We ran PBEsol on Ba<sub>3</sub>Bi<sub>2</sub>S<sub>7</sub> (I4/mmm) and found that its volume per atom is 28 Å^3/atom. When YSc3InN5 (Imm2) is calculated with evGW0@PBEsol, the calculated smallest direct gap is 1.685 eV and the median photon energy of the optical transitions is 6.099 eV. We ran PBEsol on CdPbHg<sub>4</sub>Zn<sub>2</sub>Te<sub>8</sub> (Cm) (remark: doubtful: the gap is so narrow that the bands may be crossed or inverted) and found that its calculated E<sub>gap</sub> is 0.1 eV. When FrKNaBi (P-3m1) (in the unit cell of FrKNaSb) is calculated with r²SCAN+D3(BJ)+SOC, the calculated E<sub>gap</sub> is 0.0 eV. As measured, AlAsO4 (P3121) has a formation enthalpy of -1431.1 kJ/mol (298.15 K). When AlAsO4 (P1) is calculated with HSE06, the formation energy from the elements is -1.9 eV/atom. We ran HSE06 on Hf<sub>6</sub>PdSn (P3) and found that its volume per atom is 21 Å^3/atom. We ran HSE06 on InAl<sub>7</sub>As<sub>7</sub>P (Cm) ((100) biaxial strain, ε<sub>∥</sub> = +3%, ε<sub>⊥</sub> = 0) and found that its calculated smallest direct gap is 2.030 eV. We ran PBEsol on TaIr<sub>6</sub>Ni<sub>2</sub> (C2/m) and found that its calculated E<sub>gap</sub> is 0.0 eV. We ran PET-MAD-S 1.6 (machine-learned potential) on In3GaAl2PN5 (Cm) and found that its shear modulus (VRH average) is 67.86 GPa, its Young's modulus (Voigt–Reuss–Hill average) is 175.5 GPa, its ν (Hill average) is 0.293, its theoretical Vickers hardness (H<sub>v</sub>, empirical model) is 10.25 GPa, its isotropic aggregate V<sub>P</sub> is 6.473 km/s and its transverse elastic wave velocity in the polycrystal is 3.501 km/s. Experiment gives AgInSe2 (I-42d) a formation enthalpy of -241.8 kJ/mol. When AgInSe<sub>2</sub> (R-3m) is calculated with r2SCAN, the formation energy from the elements is -0.5 eV/atom. When TaNbRu<sub>3</sub> (Cmcm) is calculated with r2SCAN, the average DOS within approximately ±0.4 eV of the Fermi level is 0.631 states/eV per atom. We ran PBEsol on Hf<sub>5</sub>Zn<sub>2</sub>Al (I4/mmm) and found that its lowest Γ-point phonon frequency excluding acoustic modes (imaginary reported as negative) is 87.68 cm^-1.